{"formula": "LiRuO3", "sg": "Pnma", "case": "(001) surface, 5.0 Å film", "xc": "HSE06", "electron work function [eV]": 5.6}